DFT results

Compound	Space group	Case	Theory	Remark	Result
hafnia (HfO2)	Pca21, orthorhombic	complex formed by an Y dopant on a Hf site and a F dopant on an O site, charge +1, spin 1/2, on the O site with 3 Hf at a mean 2.10 Å, about C1 symmetry, nucleus: Hf with 7 O at 2.04 to 2.22 Å, 2.17 Å from the atom with the most spin	HSE06	the electron may be partly the host's own	net spin on the atom (in its Voronoi cell) -0.018 electrons; net s spin on the atom (in its PAW sphere) -0.001 electrons; net p spin on the atom (in its PAW sphere) -0.001 electrons; net d spin on the atom (in its PAW sphere) -0.018 electrons
initially clean Cu(100) with 7.9 Cl atoms added per nm²	-	recoil ejection of CuCl from the surface, kick along the outward normal to the group CuCl as a whole with ligands that it shared with its neighbours, which has 8 Cu-Cu, 1 Cu-Cl and 3 Cl-Cu bonds to the surface and whose Cu lies 1.66 Å below the highest atom, 1.01 nm² cell at 0 K, one trajectory after a recoil of 6.533 eV	r2SCAN molecular dynamics	-	gain in potential energy (at 15.45 fs) 0.72 eV; gain in potential energy (at 31.66 fs) 1.46 eV; gain in potential energy (at 48.14 fs) 1.66 eV; gain in potential energy (at 68.43 fs) 2.58 eV; gain in potential energy (at 85.9 fs) 2.74 eV; gain in potential energy (at 107.22 fs) 3.25 eV